Compound  Case  Method  Remark  Result
Al in place of one Si atom 4.4 Å below the Si-terminated C54-TiSi2(111) surface  axes a < b < c  rev-vdW-DF2  the clean surface is partly reconstructed  height of Al relative to the top atomic plane of the clean surface -4.37 angstrom; off-site displacement of Al 0.02 angstrom; Al–Si NN distance 2.48 angstrom; Al–Ti NN distance 2.60 angstrom; q_Bader(Al) 0.85 e; maximum host-atom displacement 0.08 angstrom
Al substituting for one Ir atom in the first layer of the Ir(111) surface  -  rev-vdW-DF2  -  height of Al relative to the top atomic plane of the clean surface 0.11 angstrom; off-site displacement of Al 0.11 angstrom; Al–Ir NN distance 2.75 angstrom; q_Bader(Al) 1.79 e; maximum host-atom displacement 0.03 angstrom
Al substituting for one Rh atom in the first layer of the Rh(111) surface  -  rev-vdW-DF2  -  height of Al relative to the top atomic plane of the clean surface 0.04 angstrom; off-site displacement of Al 0.04 angstrom; Al–Rh NN distance 2.68 angstrom; q_Bader(Al) 1.62 e; maximum host-atom displacement 0.02 angstrom
substitutional Al at a top-layer Si site of the Si-terminated tetragonal WSi2(112) surface  -  rev-vdW-DF2  -  height of Al relative to the top atomic plane of the clean surface 0.06 angstrom; off-site displacement of Al 0.08 angstrom; Al–Si NN distance 2.58 angstrom; Al–W NN distance 2.59 angstrom; q_Bader(Al) 1.21 e; maximum host-atom displacement 0.09 angstrom